DFT results

With LAK on r²SCAN geometries, we obtain for the O atom (of those within 4 Å) whose 1s level changes most at an O vacancy (charge 0) in low-density a-InGaZnO4 model with ρ = 5.53 g·cm⁻³ (remark: such values missed their lab check; a learned potential made the glass; some sites may ionize in a larger cell; some sites include a lasting rearrangement of the glass) a mean absolute ¹⁷O NQCC (C_Q) for the 4 sites with a first coordination shell of 1 In and 2 Ga of 4.89 MHz and a size of the quadrupole coupling C_Q of ¹⁷O (mean over the 7 sites where it's bonded to 1 In, 1 Ga and 1 Zn) of 3.96 MHz.